When pyrochlore calcium pyroantimonate is calculated with HSE06, the formation energy per atom is -2.1 eV/atom.
When orthorhombic Au1 Rh1 Sn2 (Pmma) is calculated with r²SCAN, the crystal density is 10.71 g/cc, the signed distance to the hull of all other phases (positive above) is 20 meV per atom, the cohesive energy per atom is 4.16 eV/atom and the density of states at the Fermi energy is 0.34 per eV per atom.
We ran r²SCAN on a (210)-oriented surface of orthorhombic TaB (tantalum monoboride) (Pnma) and found that its surface energy per unit area is 3.3 J m-2.
When monoclinic La47 Mg1 Ni15 O1 (Cm) is calculated with r²SCAN, the formation energy per atom is -0.2 eV/atom.